First-principles data

| compound | symmetry | case | theory | result |
|---|---|---|---|---|
| KTaN2 | Pna21 | temperature: 300, bands: hse06, carriers: holes, doping: 19 | AMSET (r2SCAN's bands fitted to HSE06's, with spin-orbit coupling) | AMSET hole drift mobility at T = 300 K 29 cm²/(V s); hole mobility μh at 300 K along the second-highest-mobility axis (AMSET) 23 cm²/(V s); relative contribution of polar optical phonons to hole scattering in the pure crystal at 300 K 93 %; intrinsic hole–polar-phonon scattering rate at 300 K 53.6 per ps; AMSET carrier mobility at a p-type doping level of 10¹⁹ cm⁻³ and T = 300 K 23 cm²/(V s); AMSET electrical conductivity at 300 K for a hole concentration of 10¹⁹ cm⁻³ 37 S/cm |
| Cs2TlBiBr6 | P21/c | temperature: 300, bands: hse06, carriers: holes, doping: 19 | AMSET (r2SCAN's bands fitted to HSE06's, with spin-orbit coupling) | AMSET hole drift mobility at T = 300 K 28 cm²/(V s); hole mobility μh at 300 K along the second-highest-mobility axis (AMSET) 25 cm²/(V s); relative contribution of polar optical phonons to hole scattering in the pure crystal at 300 K 99 %; intrinsic hole–polar-phonon scattering rate at 300 K 233.1 per ps; AMSET carrier mobility at a p-type doping level of 10¹⁹ cm⁻³ and T = 300 K 88 cm²/(V s); AMSET electrical conductivity at 300 K for a hole concentration of 10¹⁹ cm⁻³ 141 S/cm |
| PbSb2O6 | P-31m | temperature: 300, carriers: holes, doping: 19 | AMSET in r2SCAN with spin-orbit coupling | AMSET hole drift mobility at T = 300 K 12 cm²/(V s); thermoelectric power from AMSET for 10¹⁹ holes/cm³ at 300 K 274 μV/K; p-type PF_max (AMSET, 300 K) 7.7 μW/(cm K²) |
| tetragonal InO6TaTi | No. 102 | temperature: 300, bands: hse06, carriers: holes, doping: 19 | AMSET (r2SCAN's bands fitted to HSE06's, with spin-orbit coupling) | AMSET hole drift mobility at T = 300 K 24 cm²/(V s); hole mobility μh at 300 K along the second-highest-mobility axis (AMSET) 26 cm²/(V s); relative contribution of polar optical phonons to hole scattering in the pure crystal at 300 K 98 %; intrinsic hole–polar-phonon scattering rate at 300 K 38.9 per ps; AMSET carrier mobility at a p-type doping level of 10¹⁹ cm⁻³ and T = 300 K 27 cm²/(V s); AMSET electrical conductivity at 300 K for a hole concentration of 10¹⁹ cm⁻³ 44 S/cm |
| NaLiS | P4/nmm | temperature: 300, carriers: holes, doping: 19 | AMSET in r2SCAN with spin-orbit coupling | AMSET hole drift mobility at T = 300 K 5 cm²/(V s); thermoelectric power from AMSET for 10¹⁹ holes/cm³ at 300 K 438 μV/K; p-type PF_max (AMSET, 300 K) 25.9 μW/(cm K²) |
| β-H2Mg | No. 205 | temperature: 300, carriers: holes, doping: 19 | AMSET in r2SCAN with spin-orbit coupling | AMSET hole drift mobility at T = 300 K 74 cm²/(V s); thermoelectric power from AMSET for 10¹⁹ holes/cm³ at 300 K 203 μV/K; p-type PF_max (AMSET, 300 K) 6.2 μW/(cm K²) |
| cubic CaH6LaRe | No. 216 | temperature: 300, bands: hse06, carriers: holes, doping: 19 | AMSET without the carriers' screening of phonons (r2SCAN's bands fitted to HSE06's, with spin-orbit coupling) | AMSET hole drift mobility at T = 300 K 3 cm²/(V s); hole mobility μh at 300 K along the second-highest-mobility axis (AMSET) 3 cm²/(V s); relative contribution of polar optical phonons to hole scattering in the pure crystal at 300 K 99 %; intrinsic hole–polar-phonon scattering rate at 300 K 201.0 per ps; AMSET carrier mobility at a p-type doping level of 10¹⁹ cm⁻³ and T = 300 K 2 cm²/(V s); AMSET electrical conductivity at 300 K for a hole concentration of 10¹⁹ cm⁻³ 4 S/cm |
| monoclinic Be4S5Zn | No. 8 | temperature: 300, bands: hse06, carriers: holes, doping: 19 | AMSET (r2SCAN's bands fitted to HSE06's, with spin-orbit coupling) | AMSET hole drift mobility at T = 300 K 108 cm²/(V s); hole mobility μh at 300 K along the second-highest-mobility axis (AMSET) 63 cm²/(V s); relative contribution of polar optical phonons to hole scattering in the pure crystal at 300 K 84 %; intrinsic hole–polar-phonon scattering rate at 300 K 21.2 per ps; AMSET carrier mobility at a p-type doping level of 10¹⁹ cm⁻³ and T = 300 K 42 cm²/(V s); AMSET electrical conductivity at 300 K for a hole concentration of 10¹⁹ cm⁻³ 67 S/cm |